DFT results

We ran hybrid DFT (HSE06) on the polar orthorhombic Pca2_1 phase of HfO2 with 12.5% of its cations replaced by Al clustered on neighbouring sites and 3.12% of its O sites vacant for charge compensation (mechanically free, Hf28Al4O62 cell, monodomain, long axis as 1, polarization as 3, sign of P taken from the fluorite reference) (remark: not checked against measurements) and found that its elastic stiffness C44 is 93 GPa, its elastic stiffness C55 is 60 GPa and its elastic stiffness C66 is 113 GPa.